RPBE gives the (0001) surface plane of Dy2Co2I (space group P6_3/mmc, No. 194) an Ead of N using RPBE of -1.50 eV.

RPBE gives the (114) surface plane of La3ZrIn12 (space group P4/mmm, No. 123) an Ead of N using RPBE of 0.08 eV.

RPBE gives the (110) surface plane of Sm5Zn4In (space group P4/mmm, No. 123) an Ead of N using RPBE of -0.82 eV.

RPBE predicts that the (201) surface plane of Nb4O5 (space group P4_2/nmc, No. 137) has an Ead of N using RPBE of -2.84 eV.

RPBE gives the (102) surface plane of MnCuAl2 (space group P4/mmm, No. 123) an Ead of N using RPBE of -0.29 eV.

RPBE predicts that Y4AlSe3 (space group I4/mmm) (remark: −0.61 eV on another face) has an Ead of N using RPBE of -0.85 eV.

RPBE gives the (001) surface plane of Y2ZrN3 (space group I4/mmm, No. 139) an Ead of N using RPBE of 0.26 eV.

RPBE predicts that the (010) surface of Zr6ZnIn5 (space group Cmmm) has an Ead of N using RPBE of -1.57 eV.

RPBE gives the (210) surface plane of VCoP (space group Pnma, No. 62) an Ead of N using RPBE of -0.12 eV.

RPBE predicts that the (001) surface plane of SrFe2AsP (space group I4mm, No. 107) has an Ead of N using RPBE of 0.41 eV.

RPBE gives the (001) surface of NdFe2Si2 (space group I4/mmm) (slab: large) (remark: relaxed again to a c axis 6% shorter than its try's) an Ead of N using RPBE of -0.26 eV.

RPBE gives Ca3Ag2Al7 (space group R-3m, No. 166) an Ead of N using RPBE of -0.90 eV.

RPBE gives the (01-11) surface plane of W2In (space group P-3m1, No. 164) an Ead of N using RPBE of -0.85 eV.

RPBE predicts that the (103) surface plane of SmCu2Ge2 (space group I4/mmm, No. 139) has an Ead of N using RPBE of 0.45 eV.

RPBE predicts that the (0001) surface plane of Na2CdSn (space group P6_3/mmc, No. 194) (remark: relaxed again to a volume 9% larger than its try's) has an Ead of N using RPBE of 2.09 eV.

RPBE gives the (111) surface plane of Zr4Ru7Ge6 (space group Im-3m, No. 229) an Ead of N using RPBE of -0.63 eV.